DFT results

DFT-r2SCAN gives TlGaP2S7 (space group C2) a minimum phosphorus–sulfur bond distance d_min of 2.01 Å, a minimum gallium–sulfur bond distance d_min of 2.44 Å and a minimum thallium–sulfur bond distance d_min of 3.39 Å.

DFT-r2SCAN predicts that NiAs-type chromium antimonide has a NN Cr–Cr separation of 2.77 Å and a minimum chromium–antimony bond distance d_min of 2.78 Å.

DFT-r2SCAN predicts that La₃Mg₄Pd₄ (space group Immm) has a minimum magnesium–palladium bond distance d_min of 2.70 Å and a minimum lanthanum–palladium bond distance d_min of 3.08 Å.

DFT-r2SCAN gives PdPtCuGe (space group F-43m) a minimum palladium–copper bond distance d_min of 2.63 Å, a minimum palladium–germanium bond distance d_min of 2.63 Å and a minimum platinum–copper bond distance d_min of 2.63 Å.

DFT-r2SCAN predicts that BaMg₃Rh (space group Pm3̄m) has a minimum magnesium–rhodium bond distance d_min of 2.56 Å and a minimum barium–magnesium bond distance d_min of 3.63 Å.

DFT-r2SCAN predicts that NaBeCrSe₃ (space group Cmcm) has a minimum beryllium–selenium bond distance d_min of 2.20 Å, a minimum chromium–selenium bond distance d_min of 2.55 Å and a minimum sodium–selenium bond distance d_min of 3.05 Å.

DFT-r2SCAN predicts that YPd₄P₂ (space group Pnma) has a minimum palladium–phosphorus bond distance d_min of 2.28 Å and a minimum yttrium–phosphorus bond distance d_min of 3.01 Å.

r2SCAN+rVV10 predicts that C5H6AgNO3 (space group P21/c) has a minimum nitrogen–hydrogen bond distance d_min of 1.02 Å, a minimum carbon–hydrogen bond distance d_min of 1.09 Å, a minimum carbon–oxygen bond distance d_min of 1.24 Å and a minimum silver–oxygen bond distance d_min of 2.18 Å.

DFT-r2SCAN predicts that Mg4CrPd15 (space group P4/mmm) has a minimum chromium–palladium bond distance d_min of 2.75 Å, a NN Pd–Pd separation of 2.75 Å and a minimum magnesium–palladium bond distance d_min of 2.77 Å.

DFT-r2SCAN predicts that TaRh₄Pt₇ (space group P1̄) has a minimum rhodium–platinum bond distance d_min of 2.72 Å, a minimum tantalum–platinum bond distance d_min of 2.72 Å and a NN Pt–Pt separation of 2.73 Å.

DFT-r2SCAN predicts that KPdAlF₆ (space group P312) has a minimum aluminum–fluorine bond distance d_min of 1.82 Å, a minimum palladium–fluorine bond distance d_min of 2.18 Å and a minimum potassium–fluorine bond distance d_min of 2.65 Å.

DFT-r2SCAN predicts that Ti₃Ni₇ (space group C2/m) has a minimum titanium–nickel bond distance d_min of 2.47 Å and a NN Ni–Ni separation of 2.52 Å.

r2SCAN+rVV10 gives NaTlPuCl₆ (space group P3̄1c) a minimum plutonium–chlorine bond distance d_min of 2.61 Å, a minimum sodium–chlorine bond distance d_min of 2.77 Å and a minimum thallium–chlorine bond distance d_min of 3.13 Å.

DFT-r2SCAN gives Ba2Au3Al4Ge (space group P-4m2) a minimum gold–aluminum bond distance d_min of 2.65 Å, a minimum aluminum–germanium bond distance d_min of 2.68 Å and a minimum barium–aluminum bond distance d_min of 3.49 Å.

r2SCAN+rVV10 predicts that HoUSe₄ (space group C2/m) has a minimum uranium–selenium bond distance d_min of 2.72 Å and a minimum holmium–selenium bond distance d_min of 2.84 Å.

DFT-r2SCAN gives Y₃As₂P (space group P3̄m1) a minimum yttrium–phosphorus bond distance d_min of 2.86 Å and a minimum yttrium–arsenic bond distance d_min of 2.90 Å.

DFT-r2SCAN gives MgTaF6 (space group C2/m) a minimum magnesium–fluorine bond distance d_min of 1.98 Å and a minimum tantalum–fluorine bond distance d_min of 1.98 Å.

DFT-r2SCAN gives Pt2CdGe (space group Pmmn) a minimum platinum–germanium bond distance d_min of 2.49 Å and a minimum platinum–cadmium bond distance d_min of 2.82 Å.

r2SCAN+rVV10 gives C₁₄H₁₃BrN₂OS (space group P1̄) a minimum hydrogen–nitrogen bond distance d_min of 1.02 Å, a minimum carbon–hydrogen bond distance d_min of 1.08 Å, a minimum carbon–oxygen bond distance d_min of 1.24 Å, a minimum carbon–nitrogen bond distance d_min of 1.33 Å, a NN C–C separation of 1.36 Å and a minimum carbon–sulfur bond distance d_min of 1.68 Å.

DFT-r2SCAN gives Fe2CoP (space group I-4) a minimum cobalt–phosphorus bond distance d_min of 2.21 Å and a minimum iron–phosphorus bond distance d_min of 2.29 Å.

DFT-r2SCAN gives TiNiAuAl (space group F4̄3m) a minimum nickel–aluminum bond distance d_min of 2.66 Å, a minimum titanium–gold bond distance d_min of 2.66 Å and a minimum titanium–nickel bond distance d_min of 2.66 Å.

r2SCAN+rVV10 gives LaZnBi2 (space group I4/mmm) a minimum zinc–bismuth bond distance d_min of 2.86 Å, a NN Bi–Bi separation of 3.34 Å and a minimum lanthanum–bismuth bond distance d_min of 3.40 Å.

DFT-r2SCAN gives NaLi₂YSb₂ (space group P3̄m1) a minimum lithium–antimony bond distance d_min of 2.76 Å, a minimum sodium–lithium bond distance d_min of 2.93 Å and a minimum yttrium–antimony bond distance d_min of 3.20 Å.

DFT-r2SCAN gives LaGa₂Al (space group Cmcm) a minimum gallium–aluminum bond distance d_min of 2.72 Å and a minimum lanthanum–gallium bond distance d_min of 3.17 Å.

DFT-r2SCAN gives RhPt₆Ge (space group Fmmm) a minimum platinum–germanium bond distance d_min of 2.72 Å, a NN Pt–Pt separation of 2.72 Å and a minimum rhodium–platinum bond distance d_min of 2.72 Å.

r2SCAN+rVV10 predicts that KBaScCl₆ (space group P3̄1c) has a minimum scandium–chlorine bond distance d_min of 2.49 Å, a minimum barium–chlorine bond distance d_min of 3.07 Å and a minimum potassium–chlorine bond distance d_min of 3.10 Å.

r2SCAN+U+rVV10 predicts that FrMnCl3 (space group P63/mmc) has a minimum manganese–chlorine bond distance d_min of 2.54 Å and a minimum francium–chlorine bond distance d_min of 3.66 Å.

DFT-r2SCAN predicts that SrCuNb₂O₆F (space group I4̄m2) has a minimum niobium–oxygen bond distance d_min of 1.80 Å, a minimum copper–oxygen bond distance d_min of 2.05 Å, a minimum niobium–fluorine bond distance d_min of 2.44 Å and a minimum strontium–oxygen bond distance d_min of 2.67 Å.

DFT-r2SCAN predicts that YNb₂Fe₂ (space group I4/mmm) has a NN Fe–Fe separation of 2.27 Å, a minimum niobium–iron bond distance d_min of 2.53 Å and a minimum yttrium–iron bond distance d_min of 3.22 Å.

DFT-r2SCAN predicts that Y₄Si₂O₇S₃ (space group I4₁/amd) has a minimum silicon–oxygen bond distance d_min of 1.62 Å, a minimum yttrium–oxygen bond distance d_min of 2.28 Å and a minimum yttrium–sulfur bond distance d_min of 2.77 Å.

r2SCAN+rVV10 gives AuInTe2 (space group P-1) a minimum gold–tellurium bond distance d_min of 2.63 Å and a minimum indium–tellurium bond distance d_min of 2.80 Å.

DFT-r2SCAN gives ZnGa₂TeS₃ (space group P1) a minimum gallium–sulfur bond distance d_min of 2.29 Å, a minimum zinc–sulfur bond distance d_min of 2.35 Å and a minimum gallium–tellurium bond distance d_min of 2.59 Å.